Simulation summary

bcc Mo(110) / 4 atomic planes of CsCl-type RuAl(110) / bcc Mo(110) junction, listed from the bottom up, matched at 4:2:4 surface cells, strained by up to 2.8%, close-packed rows parallel by RPBE (remark: the same calculation in r2SCAN missed its lab check; an idealized interface) -> work of adhesion (between the RuAl and the upper Mo) 4.82 J/m²
amorphous SiO₂ with 4.1 OH/nm², reaction [C4H9O3P]H* + Hf(MeCp)2Me(OMe) → [C4H9O3P]Hf(MeCp)2(OMe)* + CH4 (Hf(MeCp)2Me(OMe) = methoxo(methyl)bis(methylcyclopentadienyl)hafnium) at a full inhibitor layer of butylphosphonic acid (bound by BuPO3H2 + OH* → PC4H10O3* + H2O; 3.4 per nm²), less one molecule per cell,, 1.45 nm² cell, gas at 10 Pa by transition-state theory on optB88-vdW//r2SCAN+rVV10 (remark: not checked against measurements; from a constrained structure, not a true saddle; one patch of a glass that a learned potential made; the slab has a lower form; the true top may be higher; with estimated vibrations) -> Arrhenius activation energy of the reaction from the adsorbed state (250 °C) 0.65 eV, log10 of the rate constant of the reaction from the adsorbed state in s⁻¹ (250 °C) 4.9, log10 of the reverse rate constant in s⁻¹ (250 °C) -7.5, log10 of the reaction probability per collision (250 °C) -2.5
H_O defect, a single H in place of O, in a-InGaZnO₄, charge -1, with H bonded to Zn at 1.68 Å, In at 1.99 Å, and 2.80 Å from the nearest O by r2SCAN meta-GGA (remark: a learned potential made the glass; this method's wavenumbers just missed their lab check) -> highest harmonic wavenumber of H 1284 cm-1, Bader charge of H -0.45 e
MoF₂* → MoF* + F* on the Mo/N-terminated β-Mo₂N(001) surface by optB88-vdW//rev-vdW-DF2 (remark: the same calculation in rev-vdW-DF2 missed its lab check) -> activation barrier from the adsorbed reactant 0.74 eV
BBB(ads) → B2(ads) + B(ads) on Si-terminated tetragonal WSi₂(112) by harmonic transition-state theory on RPBE//rev-vdW-DF2 (remark: an adsorbed atom has sunk below the surface; the surface itself rearranges; a lower path, on which other bonds change too, may exist; only an estimate, as no saddle converged) -> log10 of the backward rate constant in s⁻¹ (300 °C, per site at unit coverages) 6.3
water interstitial (H2O or 2 OH) in amorphous In-Ga-Zn oxide of atomic ratio In:Ga:Zn = 5:1:3, at a site beside a void where it rests at charge 0 as two hydroxyls, with O bonded to In at 2.09 Å, In at 2.21 Å, and O bonded to Zn at 2.06 Å, In at 2.16 Å, In at 2.45 Å, Fermi level at the conduction band minimum, against water vapour by HISS (remark: a learned potential made the glass; not checked against measurements, and a related check on crystals missed; without dispersion; one site in one model; includes a lasting rearrangement of the glass) -> formation energy (charge 0) -1.35 eV
Mo deposition on Mo(321) by thermal ALD (first pulse Mo((CH₃)₃CN)2(N(CH₃)₂)2, second pulse NH₃), doses: 10 Pa for 2 s then 100 Pa for 10 s, with 5 s purges by a mean-field microkinetic model on r2SCAN+rVV10//rev-vdW-DF2 (worse than guessing on published processes) (remark: this model missed its lab check; every site acts as a step edge in the model; the model has no sink for the precursor's carbon, so any that stays limits growth; saturation is unsure, as dense layers rebuild the surface; no growth of Mo, with solid MoC favoured; that may be false, as this functional puts deposition too far uphill) -> net Mo growth per cycle (300 °C) 0.00 atoms/nm², net Mo growth per cycle (400 °C) 0.00 atoms/nm²
the gas-phase dissociative ionization e⁻ + AsCl2(SMe) → AsCl2⁺ + SMe + 2 e⁻ by ωB97M-V//ωB97X-D3(BJ) (remark: not checked against measurements) -> thermochemical threshold energy at 0 K 11.06 eV
SiCl₂OCH₃* → CH₃O* + SiCl₂* on Si-terminated NbSi₂(101̄2) by harmonic transition-state theory on RPBE//rev-vdW-DF2 -> log10 of the forward rate constant in s⁻¹ (200 °C) 9.1, log10 of the forward rate constant in s⁻¹ (300 °C) 9.8, log10 of the forward rate constant in s⁻¹ (400 °C) 10.3, log10 of the backward rate constant in s⁻¹ (300 °C, per site at unit coverages) 10.7
the gas-phase reaction Se(OMe)2 → SeH(OMe) + HCHO by transition-state theory on ωB97M-V//PBE0-D3(BJ) (remark: not checked against measurements) -> log10 of the high-pressure rate constant in s⁻¹ (200 °C) -9.8, log10 of the high-pressure rate constant in s⁻¹ (300 °C) -5.8, log10 of the high-pressure rate constant in s⁻¹ (400 °C) -2.9
5-layer stack of MoS2 in AbA BcB CaC AbA BaB stacking, sites lettered from the bottom, anions in capitals by DFT-LDA (remark: not checked against measurements) -> lattice constant (fixed at the lone layer's) 3.120 Å, electrostatic potential step (vacuum above minus below) -249.7 mV, out-of-plane 2D polarization (positive upward) -2.211 pC/m
gas-phase ReO₂Br fragmenting into ReOBr and atomic oxygen by PBE0-D3(BJ)//ωB97X-D3(BJ) (remark: not checked against measurements) -> bond dissociation energy at 0 K 6.64 eV
interstitial Ni impurity in carbon-doped silicon oxide (SiCOH) with 2 CH3 per 3 Si, charge +2, mean over cells' lowest sites by r2SCAN meta-GGA (remark: the glass is a bond-switching model) -> Bader charge of Ni 1.35 e, net spin moment 2 μB
zinc-blende GeSi (F-43m), interstitial Ta by DD-RSH-CAM (remark: a lower state may be missing; this method missed its lab check on levels) -> zero phonon line (electron capture at charge +1) 0.56 eV, relaxation energy (electron capture at charge +1) 0.13 eV, mean phonon energy (electron capture at charge +1) 26 meV, lower bound on the Huang Rhys factor (electron capture at charge +1) 4.9, classical barrier to nonradiative capture (electron capture at charge +1) 0.36 eV, emission peak if radiative (electron capture at charge +1) 0.43 eV
gaseous AlMe2(NHMe), name: dimethyl(methylamido)aluminium by binary-encounter-Bethe (BEB) theory on Hartree-Fock orbitals with an ωB97M-V threshold (remark: not checked against measurements) -> total electron-impact ionization cross section at 10 eV 0.208 Å², total electron-impact ionization cross section at 12 eV 0.708 Å², total electron-impact ionization cross section at 15 eV 2.00 Å², total electron-impact ionization cross section at 20 eV 5.37 Å², total electron-impact ionization cross section at 30 eV 10.0 Å², total electron-impact ionization cross section at 50 eV 13.7 Å²
amorphous In-Zn-O with In:Zn = 2:1, In atom (bonded to 5 O at 2.11 to 2.19 Å), defect-free, quenched sample 2 by LAK on r2SCAN geometries (remark: such values missed their lab check, which had only other elements; a learned potential made the glass; the sign means little, as η is near 1) -> quadrupole coupling C_Q of ¹¹⁵In -50 MHz
O vacancy near the SiO₂/Si₀.₇₅Ge₀.₂₅(110) interface, with Si₀.₇₅Ge₀.₂₅ strained to Si, 4.7 Å into the amorphous SiO2 from interface 2, at a site bonded to 2 Si by HSE06 hybrid DFT (remark: one site in one model) -> net spin moment (charge state +2) 0.00 μB, shortest distance across the vacancy, Si-Si (charge state +2) 5.53 Å
antipolar orthorhombic Hf₀.₅Zr₀.₅O₂ (Pbca) with 3.12% of the cations replaced by Gd and 1.56% of the anions by F, stress-free, one quasi-random Zr16Hf15GdO63F cell by HSE06 on r2SCAN+rVV10 geometries (remark: not checked against measurements; 4f levels left out) -> highest filled level relative to the polar Pca21 phase's (aligned at the anions) -0.12 eV, lowest empty level relative to the polar Pca21 phase's (aligned at the anions) -0.16 eV
hydrogenated amorphous silicon-carbon alloy (a-SiC:H) with 42 at.% H (model composition Si₄₀C₄₄H₆₀), one H2O molecule, at one cell's bottleneck, in a ring of 9 Si and 9 C atoms, centred 1.56 Å from the nearest atom of the undisturbed glass, closest contact H to H 1.46 Å, at the transition state by r2SCAN+rVV10 (remark: the glass is a bond-switching model; a lower path may be missing) -> harmonic wavenumber of the guest with the glass held still (highest mode) 3790 cm-1, harmonic wavenumber of the guest with the glass held still (2nd highest mode) 3440 cm-1, harmonic wavenumber of the guest with the glass held still (3rd highest mode) 1590 cm-1, harmonic wavenumber of the guest with the glass held still (4th highest mode) 710 cm-1, harmonic wavenumber of the guest with the glass held still (5th highest mode) 470 cm-1, harmonic wavenumber of the guest with the glass held still (6th highest mode) 410 cm-1
reaction Al(CH₃)F(a) → Al(CH₃)(a) + F(a) on Al-terminated γ-TiAl(110) by harmonic transition-state theory on r2SCAN+rVV10//rev-vdW-DF2 (remark: the same calculation in rev-vdW-DF2 missed its lab check on barriers; the slab's lower magnetic state isn't used) -> log10 of the forward rate constant in s⁻¹ (200 °C) 7.5, log10 of the forward rate constant in s⁻¹ (300 °C) 8.5, log10 of the forward rate constant in s⁻¹ (400 °C) 9.2, log10 of the backward rate constant in s⁻¹ (300 °C, per site at unit coverages) 11.2
silicon, B_Si-V_Si associate, in its lowest form at each charge by HSE06 hybrid DFT (remark: it may have changed its form; a charge isn't stable at this strain) -> change in formation energy at -2% biaxial strain in the (001) plane in the most favourable orientation (charge +1, Fermi level at the valence band top) -380 meV
gaseous AlH2(OSiH3)⁺, doublet, cation of: dihydrido(siloxo)aluminium by ωB97X-D3(BJ) -> Hirshfeld charge on the Al atom 0.88 e, least positive Hirshfeld charge on one lone H on the central Al -0.04 e, most positive Hirshfeld charge on one lone H on the central Al 0.08 e, Hirshfeld charge on the siloxo ligand 0.07 e, Hirshfeld spin population on the Al atom 0.14, lowest Hirshfeld spin population on one lone H on the central Al 0.04
reaction Cu(hfac)(vtms)* → Cu(vtms)* + hfac* on Al-terminated θ-CuAl2(001), hfac: hexafluoroacetylacetonate, vtms: vinyltrimethylsilane, SiC5H12 by harmonic transition-state theory on r2SCAN+rVV10//rev-vdW-DF2 (remark: the same calculation in rev-vdW-DF2 missed its lab check on barriers; the surface itself rearranges; the barrier may be too low, as DFT didn't follow the whole path; it probably has a faster way to split) -> log10 of the backward rate constant in s⁻¹ (300 °C, per site at unit coverages) 2.0
e + WSCl₂ → Cl + WSCl+ + 2e (dissociative ionization, gas phase) by CCSD(T)//ωB97X-D3(BJ) (remark: not checked against measurements; a ground state's spin is unsure) -> thermochemical threshold energy at 0 K 12.73 eV
gas-phase electron-impact dissociative ionization IrH₂Cl₂ + e⁻ → Cl⁺ + IrH₂Cl + 2e⁻ by CCSD(T)//ωB97X-D3(BJ) (remark: not checked against measurements) -> thermochemical threshold energy at 0 K 16.25 eV
PF adsorbed on Ni-terminated δ-Ni₂Si(100) (axes b < a < c) by optB88-vdW//rev-vdW-DF2 (remark: the same calculation in rev-vdW-DF2 missed its lab check) -> formation energy (against HF(g), PH3(g) and H2(g)) -1.58 eV
Al adatom on Al/Sc-terminated C15 Al2Sc(110), ideal cut, lowest-energy termination by r2SCAN meta-GGA (remark: this method missed its lab check on pure metals' adatoms; a lower path may exist; uses lower magnetic states in which it wasn't relaxed; this ideal face wouldn't be stable in equilibrium) -> migration barrier (across [-110]) 1.94 eV
H-terminated 4H-SiC(0001̄) with bilayer steps, band of the Si-H stretch of SiH bonded to three C (2 modes per cell) at the reacting site before the step H* + H* → H2(g) (at two neighbouring atoms of a step's edge (Si-H and Si-H); with very narrow terraces), 2.6 nm² cell by r2SCAN+rVV10 -> mean length of the stretching bonds 1.496 Å, Cartesian force constant between the bond's two atoms (along the bond) 14.9 eV/Å²
atomic Al adsorbed on Al-terminated Al3Ti(110) by rev-vdW-DF2 -> shortest bond from adsorbate Al to surface Al 2.64 Å
In-substituted wurtzite AlN (16.7% cation-site substitution), (0001) film at +2% biaxial strain, one quasi-random Al40In8N48 cell by r2SCAN+rVV10 (remark: this method missed its lab check) -> optical permittivity perpendicular to c 4.66, optical permittivity along c 4.81
aqueous [HfCl(OH)₃(H₂O)₂] complex, distorted octahedral, singlet by ωB97M-V/SMD//B3LYP-D4 with no outer waters -> HOMO energy -10.347 eV, LUMO energy (may be a diffuse state) 0.560 eV, continuum solvation energy -182.9 kJ/mol, dipole moment 14.76 D
amorphous In-Ga-O with In:Ga = 2:1, O atom (bonded to 2 In and 2 Ga; 3.70 Å from the defect) at interstitial H (charge +1; as a hydroxyl; nearest metals Ga at 2.4 Å, In at 2.7 Å, Ga at 2.8 Å, Ga at 3.0 Å and In at 3.2 Å) by LAK on r2SCAN geometries (remark: such values missed their lab check; a learned potential made the glass) -> quadrupole coupling C_Q of ¹⁷O -1.85 MHz